First-principles data

At the LAK on r²SCAN geometries level, a Zn atom (bonded to 4 O; 3.16 Å from the defect) at interstitial H (charge -1; as a hydroxyl; nearest metals Ga at 2.6 Å, Ga at 2.6 Å, Zn at 3.1 Å, Zn at 3.1 Å and Zn at 3.2 Å) in a-InGaZnO4 cooled at a rate of 3 × 10¹² K/s (remark: such values missed their lab check; a learned potential made the glass; metals trap two of the electrons, and in HSE06 such forms are almost never as stable as charge +1; includes a lasting rearrangement of the glass) shows a ⁶⁷Zn quadrupole coupling C_Q (eQV_zz/h) of -20.0 MHz.